DFT results

compound	space group	theory	remark	bulk modulus B [GPa]
Mn3Fe4	I4/mmm	PET-OMat-S (machine-learned potential)	-	178
Hf4AuC2P	P-6m2	PET-OMAD-S (machine-learned potential)	-	170
ZnAlGaSe4	Imma	PBEsol	-	72
TaIrCo	P6_3/mmc	HSE06	-	313
KSO4	P-1	MACE-MPA-0 (machine-learned potential)	doubtful: it relaxed to a cell whose proportions differ from the given one's by over 8%	15
MgZnPt6	Fm-3m	LDA	-	246
Pb3GeSe4	C2/m	r2SCAN+rVV10	-	24
Ca2CuNiSi4	Imm2	PBEsol	-	83
TaRuCoZn	F-43m	SevenNet-0 (machine-learned potential)	-	204
In5N2As2Sb	R3m	PET-OMAD-S (machine-learned potential)	-	64
RhCo3Ni2	P3m1	SevenNet-l3i5 (machine-learned potential)	-	217
LiAgSb2O4	Pm	SevenNet-l3i5 (machine-learned potential)	doubtful: it relaxed to a cell whose proportions differ from the given one's by over 8%	19
Mn4ZnGaC2	P-6m2	r2SCAN	doubtful	142
V3W3Ge2	R32	PET-OMat-S (machine-learned potential)	-	216
BaSr3Si8	P-3m1	PET-MAD-S 1.6 (machine-learned potential)	-	53
K3Na3Bi2	P3m1	PBEsol	-	14
Hg4S2SeTe	Amm2	Stillinger-Weber (force field)	-	56
Co3NiSiGe	Pmn2_1	PBEsol	-	224
ZrSe2Br2	P-1	rVV10	-	25
In3Ga3STe5	Cm	rVV10	-	23
Ti6NO	P-31c	SevenNet-l3i5 (machine-learned potential)	-	146
lithium hexafluorotitanate	P-31m	SevenNet-0 (machine-learned potential)	-	56
NbAu2	Cmcm	PBEsol	-	199
Au4In4SnBi3	Pm	r2SCAN	-	49